DFT results

CsCl-type CoSi in Pm-3m, fixed CoAl cell by LDA → elastic constant C11 188.8 GPa, elastic constant C12 165.8 GPa, elastic constant C44 50.63 GPa, Poisson's ratio (Hill average) 0.423
tetragonal RbZn2AsS in I-4m2 by PBE (remark: doubtful: the cell is unstable against strain in DFT) → elastic constant C11 65.45 GPa, elastic constant C12 25.52 GPa, elastic constant C13 13.76 GPa, elastic constant C33 88.82 GPa, elastic constant C44 -1.08 GPa
trigonal InBSbAs in P3m1 by PET-OMat-S (machine-learned potential) → elastic constant C11 116.8 GPa, elastic constant C12 38.86 GPa, elastic constant C13 31.94 GPa, elastic constant C33 54.50 GPa, elastic constant C44 -13.27 GPa
RuCoSi4 in P4/mmm by SevenNet-0 (machine-learned potential) → elastic constant C11 136.9 GPa, elastic constant C12 166.0 GPa, elastic constant C13 162.6 GPa, elastic constant C33 256.8 GPa, elastic constant C44 37.04 GPa
LiAlO2 in R-3m by rigid-ion Morse (force field) (remark: doubtful: the cell is unstable against strain in DFT) → elastic constant C11 284.5 GPa, elastic constant C12 104.9 GPa, elastic constant C13 34.18 GPa, elastic constant C33 567.5 GPa, elastic constant C44 -26.65 GPa
RuPt2NiSi2 in R-3m by PET-OMat-S (machine-learned potential) → elastic constant C11 143.1 GPa, elastic constant C12 145.6 GPa, elastic constant C13 145.7 GPa, elastic constant C33 253.2 GPa, elastic constant C44 82.99 GPa
tetragonal Ti2PtZn in P4/mmm by MACE-MPA-0 (machine-learned potential) → elastic constant C11 134.7 GPa, elastic constant C12 141.9 GPa, elastic constant C13 112.7 GPa, elastic constant C33 176.6 GPa, elastic constant C44 70.27 GPa
tetragonal ZnSn3O4 in P4mm by PBE+D3(BJ) (remark: doubtful: the cell is unstable against strain in DFT) → elastic constant C11 95.76 GPa, elastic constant C12 83.76 GPa, elastic constant C13 14.08 GPa, elastic constant C33 27.55 GPa, elastic constant C44 -7.71 GPa